DFT results

We ran r2SCAN meta-GGA on HfW2TiSi4 (Pm, No. 6) (remark: doubtful) and found that its phonon-limited resistivity at 300 K is 67.2 μΩ cm.
We ran DFT (PBEsol) on BaPtSeO6 (P312, No. 149) and found that its mean electron effective mass is 1.02 m_e.
We ran r2SCAN meta-GGA on Zn4SeTe3 (P3m1, No. 156) and found that its formation energy is -0.61 eV/atom.
We ran PET-OMat-S (machine-learned potential) on Si2GeSn (P3m1, No. 156) (at 1 GPa) and found that its volume is 24.3 Å³/atom.
We ran HSE06 hybrid DFT on tetragonal lead titanium oxide (P4mm, No. 99) (+3% shear strain between [110] and [001]) and found that its mean distance to the nearest neighbour is 1.958 Å, its shortest distance from Ti to its first shell of neighbours is 1.716 Å and its longest distance from Ti to its first shell of neighbours is 1.990 Å.
When Cs2RbKI4 (Cmmm, No. 65) is calculated with DFT-LDA, the elastic Debye temperature is 125.4 K.
When strontium orthogermanate (I4/mmm, No. 139) (+0.5% biaxial strain in the (001) plane) is calculated with GLLB-SC, the calculated band gap is 5.14 eV.
We ran HSE06 hybrid DFT on Sn3AsO4F3 (R3, No. 146) (on the lattice of Sn3PO4F3) and found that its calculated smallest direct gap is 4.520 eV.